Simulation summary

| Compound | Method | Remark | log₁₀(k_−1/s⁻¹), reverse step, per site with θ = 1 for each reacting adsorbate, T = 300 °C |
|---|---|---|---|
| the reaction Al(CH3)Cl2* → AlCl2* + CH3* on Mo(110) | harmonic transition-state theory on RPBE//rev-vdW-DF2 | no saddle, as the path falls straight to the products; a reactant or product has no intact minimum; further bonds break past the saddle | 7.3 |